Computed values

| Crystal | Symmetry | System | Functional | Remark | E_vac − EF [eV] | experiment |
|---|---|---|---|---|---|---|
| TaB | - | (001) film, about 8 Å thick, with W for the outermost Ta | RPBE | - | 4.03 | - |
| HfVS4 | C2/m | sheet, 2 layers | r2SCAN | - | 6.15 | - |
| Ag | - | (0001) film, t ≈ 14 Å, outermost Ag atoms replaced with Cu | PBE+rVV10L | - | 4.39 | - |
| B1 ZrC(110) | - | 10.0 Å thick film | optB86b-vdW | - | 3.50 | ZrC (Fm-3m): work function 3.8 eV |
| ScB2 | - | (11-20) film, about 11 Å thick | PBE | - | 3.69 | - |
| InGa2Se3 | - | Ge substituting for In (site 2 of 2) in a sheet, 25% Ge | PBEsol | doubtful | 4.09 | - |
| rock-salt HfN(001) | - | 13.5 Å thick film | PBEsol | - | 2.34 | HfN (Fm-3m): work function 3.7 eV |
| WPb2 | P6222 | (0001) surface, 12.7 Å film | PBE | - | 4.11 | - |
| HfZr2TaS8 | - | neutral S vacancy (site 2 of 4) in a sheet, 24-atom cell | PBEsol | - | 5.09 | - |
| MoWTaS₆ | Cm | sheet, thickness of 2 layers | PBE+D3(BJ) | - | 5.78 | - |
| Sn₂Cu₂La(100) | P4/nmm | 6.7 Å thick film | PBE+D3(BJ) | - | 3.95 | - |
| CuAl₂(001) | P2/m | 6.5 Å thick film | r²SCAN+rVV10 | - | 4.38 | - |
| LaPd2Sb2 | P4/nmm | (100) surface, 4.6 Å film | r2SCAN | - | 4.33 | - |
| Sr₂Ag₂AsPb(112̄0) | P6̄m2 | 7.1 Å thick film | PBE+D3(BJ) | - | 3.76 | - |
| W₂Ti(100) | C2/m | 7.8 Å thick film | r²SCAN+SOC | - | 3.72 | - |
| face-centered cubic Al(111) | - | 11.6 Å thick film | LDA | - | 4.28 | work function 4.24 eV ((111) face, clean surface) |